A Ge-for-In substitution (Ge_In) in tetragonal BaIn2Sb in No. 99 (1 out of 16) was studied in HSE, where its DOS within ~0.4 eV of E_F equals 0.278 states/eV per atom.